First-principles data

amorphous SiO2 surface with 4.1 OH groups per nm², band of the antisymmetric C-H stretch of CH2 bonded to C and Si (mixed with the antisymmetric C-H stretch of CH2 bonded to two C; one mode per cell) at the reacting site after the step O-H* + O-Si(nPr)Cl2* → (O)2Si(nPr)Cl* + HCl (earlier: Si(nPr)Cl3 binds at O-H and loses Cl as HCl), in-plane cell area of 1.5 nm²; r2SCAN+rVV10 (remark: not checked against measurements; one small patch, and a learned potential made the glass; the product may have lower forms); per-cell infrared absorption intensity for light polarized normal to the surface: 0.0 km/mol